Computed values

## HfTa2P [Cmcm], (130) surface, ending in P over Hf
DFT-r2SCAN results
surface formation energy: 2.42 J/m2

## iron disilicide (001) surface [#64], 2 Si termination above 2 Fe, from the bulk band edges
DFT-r2SCAN results
electron affinity: 3.97 eV

## TlFe2S2 (011) surface [#63], S termination above S and Tl2Fe4, from the bulk band edges
DFT-r2SCAN results
electron affinity: 3.80 eV

## orthorhombic calcium metagermanate perovskite, Vac_Ge^{0}, at the Ge-rich extreme
DFT-r2SCAN results
change in net magnetisation: 0.0 μB